With RPBE on r²SCAN geometries, we obtain for one impact of a neutral 8 eV He atom on bare W(100) (incident along the normal, on a line that passes 1.16 Å from W at the top and 1.63 Å from W at the top, slab at 0 K, at the moment of the greatest force on the projectile) (remark: not checked against measurements; one trajectory, not a mean) an E_pot − E_pot(slab at rest, projectile at ∞) of 7.34 eV.